a Si dangling bond (backed by two Si and one O) near the interface of SiO2 on Si(001), 1.2 Å into the Si from interface 1, total charge 0, reaction: Si-Cl + H2O → Si-OH + HCl by HSE06 + transition-state theory with a kT/h prefactor (remark: one path at one site in one model; an end point may not be fully relaxed; not checked against measurements) → log10 of the zero-point-corrected forward rate per second (at 125 °C) -1.9, log10 of the zero-point-corrected forward rate per second (at 400 °C) 4.4